DFT results

[r2SCAN+D4] Ag2S in P4212: mass per unit volume = 6.55 g/cm³, signed distance to the hull of all other phases (positive above) = 28 meV atom⁻¹; vs expt.: Ag2S (P21/c): density 7.326 g/cm³ (298 K)